Computed values

aluminum vanadate (Cmcm) by SevenNet-l3i5 (machine-learned potential) → volume per atom 11.3 Å³ per atom
Ba1 Ca1 O4 Sn1 (Cmc2₁) by SevenNet-0 (machine-learned potential) → volume per atom 15.7 Å³ per atom